Computed values

Formula & Symmetry & Method & Result \\
\hline
Sr5B4TeO14 & P4/mnc & r²SCAN & electrons per atom (filled shells, B 2p) 1.0; band centre from the valence band top (filled shells, B 2p) -4.19 eV; electrons per atom (filled shells, Te 5s) 0.7; band centre from the valence band top (filled shells, Te 5s) -10.00 eV; electrons per atom (filled shells, Te 5p) 1.3; band centre from the valence band top (filled shells, Te 5p) -6.06 eV \\
Cs5NpO5 & C2/m, No. 12 & r2SCAN+U & electrons per atom (filled shells, Cs 5p) 5.9; band centre from the Fermi level (filled shells, Cs 5p) -10.13 eV; electrons per atom (filled shells, Np 6d) 1.8; band centre from the Fermi level (filled shells, Np 6d) -4.72 eV; electrons per atom (filled shells, Np 5f) 3.6; band centre from the Fermi level (filled shells, Np 5f) -3.16 eV \\
Pd7InTe2 & I4/mmm & r²SCAN & electrons per atom (filled shells, Pd 4d) 9.3; band centre from the Fermi level (filled shells, Pd 4d) -2.98 eV; electrons per atom (filled shells, In 5s) 1.2; band centre from the Fermi level (filled shells, In 5s) -6.19 eV; electrons per atom (filled shells, In 5p) 1.9; band centre from the Fermi level (filled shells, In 5p) -3.87 eV \\
Y5Ag2Sb & I4/mcm, No. 140 & r²SCAN & electrons per atom (filled shells, Y 4d) 2.1; band centre from the Fermi level (filled shells, Y 4d) -1.52 eV; electrons per atom (filled shells, Ag 4d) 9.7; band centre from the Fermi level (filled shells, Ag 4d) -5.32 eV; electrons per atom (filled shells, Sb 5s) 1.5; band centre from the Fermi level (filled shells, Sb 5s) -9.80 eV \\
RaAc2ZnS5 & I4/mcm & r2SCAN+rVV10 & electrons per atom (filled shells, Zn 3d) 10; band centre from the valence band top (filled shells, Zn 3d) -6.22 eV; electrons per atom (filled shells, Ac 6d) 1.8; electrons per atom (filled shells, Ac 5f) 0.5; band centre from the valence band top (filled shells, Ac 5f) -2.88 eV; electrons per atom (filled shells, S 3p) 4.9 \\
Ti5VGa6 & Immm & r²SCAN & electrons per atom (filled shells, Ga 4p) 2.4; band centre from the Fermi level (filled shells, Ga 4p) -3.38 eV \\
V6CrGa & Amm2 & r²SCAN & electrons per atom (filled shells, V 3d) 4.0; band centre from the Fermi level (filled shells, V 3d) -1.46 eV; electrons per atom (filled shells, Cr 3d) 5.2; band centre from the Fermi level (filled shells, Cr 3d) -1.61 eV; electrons per atom (filled shells, Ga 4s) 1.2; band centre from the Fermi level (filled shells, Ga 4s) -7.35 eV \\
BaMg4Sn3 & P4/mmm & r²SCAN & electrons per atom (filled shells, Ba 5p) 6.0; band centre from the Fermi level (filled shells, Ba 5p) -14.23 eV; electrons per atom (filled shells, Sn 5s) 1.7; band centre from the Fermi level (filled shells, Sn 5s) -7.73 eV; electrons per atom (filled shells, Sn 5p) 4.2; band centre from the Fermi level (filled shells, Sn 5p) -2.35 eV \\
LaIrPt & P-6m2, No. 187 & r²SCAN & electrons per atom (filled shells, Pt 5d) 8.9; band centre from the Fermi level (filled shells, Pt 5d) -3.42 eV \\
LaRh2SnGe & P4/nmm, No. 129 & r²SCAN & electrons per atom (filled shells, Ge 4p) 2.7; band centre from the Fermi level (filled shells, Ge 4p) -3.46 eV \\
Hf5Fe4Ru & P4/mmm, No. 123 & r²SCAN & electrons per atom (filled shells, Hf 5d) 3.1; band centre from the Fermi level (filled shells, Hf 5d) -2.39 eV; electrons per atom (filled shells, Fe 3d) 6.9; band centre from the Fermi level (filled shells, Fe 3d) -1.53 eV; electrons per atom (filled shells, Ru 4d) 7.4; band centre from the Fermi level (filled shells, Ru 4d) -2.69 eV \\
YRhSn3 & I4mm, No. 107 & r²SCAN & electrons per atom (filled shells, Y 4d) 2.0; band centre from the Fermi level (filled shells, Y 4d) -2.47 eV; electrons per atom (filled shells, Rh 4d) 8.5; band centre from the Fermi level (filled shells, Rh 4d) -3.04 eV; electrons per atom (filled shells, Sn 5s) 1.4; band centre from the Fermi level (filled shells, Sn 5s) -7.72 eV \\
Nb2Ni3B2 & Cmmm, No. 65 & r²SCAN & electrons per atom (filled shells, Nb 4d) 4.2; band centre from the Fermi level (filled shells, Nb 4d) -3.50 eV; electrons per atom (filled shells, Ni 3d) 8.8; band centre from the Fermi level (filled shells, Ni 3d) -1.94 eV; electrons per atom (filled shells, B 2p) 2.5; band centre from the Fermi level (filled shells, B 2p) -4.80 eV \\
SrPt4Si4 & I4/m & r²SCAN & electrons per atom (filled shells, Pt 5d) 9.0; band centre from the Fermi level (filled shells, Pt 5d) -4.79 eV; electrons per atom (filled shells, Si 3p) 2.9; band centre from the Fermi level (filled shells, Si 3p) -5.08 eV \\
C12H12N4O7 & P2_1, No. 4 & r2SCAN+rVV10 & electrons per atom (filled shells, N 2p) 2.6; band centre from the valence band top (filled shells, N 2p) -6.96 eV \\
Zr4Pd2N & Fd-3m & r²SCAN & electrons per atom (filled shells, Zr 4d) 2.9; band centre from the Fermi level (filled shells, Zr 4d) -2.32 eV; electrons per atom (filled shells, Pd 4d) 9.1; band centre from the Fermi level (filled shells, Pd 4d) -3.92 eV; electrons per atom (filled shells, N 2p) 4.1; band centre from the Fermi level (filled shells, N 2p) -4.62 eV \\
TlBi2CuS4 & Cmcm, No. 63 & r2SCAN+rVV10 & electrons per atom (filled shells, Tl 6s) 1.9; band centre from the valence band top (filled shells, Tl 6s) -4.63 eV; electrons per atom (filled shells, Tl 6p) 0.9; electrons per atom (filled shells, Bi 6s) 2.0; band centre from the valence band top (filled shells, Bi 6s) -10.60 eV; electrons per atom (filled shells, Bi 6p) 2.2 \\
Ba2AgAl4Ge3 & P-4m2, No. 115 & r²SCAN & electrons per atom (filled shells, Ba 5p) 5.9; band centre from the Fermi level (filled shells, Ba 5p) -13.99 eV; electrons per atom (filled shells, Ag 4d) 9.8; band centre from the Fermi level (filled shells, Ag 4d) -5.51 eV; electrons per atom (filled shells, Al 3p) 2.2; band centre from the Fermi level (filled shells, Al 3p) -3.94 eV \\
Sr10(AsO4)6S & P-3, No. 147 & r²SCAN & electrons per atom (filled shells, S 3p) 5.4; band centre from the valence band top (filled shells, S 3p) -0.19 eV \\
CaNi5Sn3 & Cmcm, No. 63 & r²SCAN & electrons per atom (filled shells, Ni 3d) 9.0; band centre from the Fermi level (filled shells, Ni 3d) -1.82 eV; electrons per atom (filled shells, Sn 5s) 1.5; band centre from the Fermi level (filled shells, Sn 5s) -8.02 eV; electrons per atom (filled shells, Sn 5p) 3.1; band centre from the Fermi level (filled shells, Sn 5p) -3.33 eV \\
C18H14ClP & P-1 & r2SCAN+rVV10 & electrons per atom (filled shells, C 2p) 3.1; electrons per atom (filled shells, H 1s) 0.7; band centre from the valence band top (filled shells, H 1s) -5.86 eV; electrons per atom (filled shells, P 3p) 3.0; band centre from the valence band top (filled shells, P 3p) -3.02 eV; electrons per atom (filled shells, Cl 3p) 5.1 \\
C7H3AsF8N4S3 & P-1, No. 2 & r2SCAN+rVV10 & electrons per atom (filled shells, C 2p) 2.6; band centre from the valence band top (filled shells, C 2p) -4.84 eV; electrons per atom (filled shells, H 1s) 0.7; band centre from the valence band top (filled shells, H 1s) -5.35 eV; electrons per atom (filled shells, As 4s) 0.6; band centre from the valence band top (filled shells, As 4s) -11.19 eV \\
C10H11CdNO8 & P-1, No. 2 & r2SCAN+rVV10 & electrons per atom (filled shells, N 2p) 3.7; band centre from the valence band top (filled shells, N 2p) -5.29 eV; electrons per atom (filled shells, H 1s) 0.5; band centre from the valence band top (filled shells, H 1s) -6.53 eV; electrons per atom (filled shells, Cd 4d) 10; band centre from the valence band top (filled shells, Cd 4d) -6.65 eV \\
Na2MgThS4 & P2/m, No. 10 & r²SCAN & electrons per atom (filled shells, Th 6d) 2.3; electrons per atom (filled shells, Th 5f) 0.7; band centre from the valence band top (filled shells, Th 5f) -1.03 eV; electrons per atom (filled shells, S 3p) 5.0; band centre from the valence band top (filled shells, S 3p) -1.43 eV \\